WCo10B3 (space group Fm-3m)
functional: r²SCAN
DOS(EF) (with SOC): 0.53 per eV per atom
spin-orbit-corrected cohesive energy E_coh: 5.28 eV/atom

ordered Hf0.5Zr0.5Mn2 (space group R3m)
functional: r²SCAN
DOS(EF) (with SOC): 0.75 per eV per atom
spin-orbit-corrected cohesive energy E_coh: 4.23 eV/atom

Hf2AgZn16 (space group R3m)
functional: r²SCAN
DOS(EF) (with SOC): 0.21 per eV per atom

Sc6VBi2 (space group P-62m)
functional: r²SCAN
DOS(EF) (with SOC): 0.61 per eV per atom

ordered CaCuSb0.5P0.5 (space group P-6m2)
functional: r²SCAN
DOS(EF) (with SOC): 0.09 per eV per atom

PdAgAuAl (space group P4mm)
functional: r²SCAN
DOS(EF) (with SOC): 0.28 per eV per atom

La2Ru2Sn2C (space group C2/m)
functional: r²SCAN
DOS(EF) (with SOC): 0.54 per eV per atom

NpAgSb2 (space group P4/nmm)
functional: r²SCAN
DOS(EF) (with SOC): 0.19 per eV per atom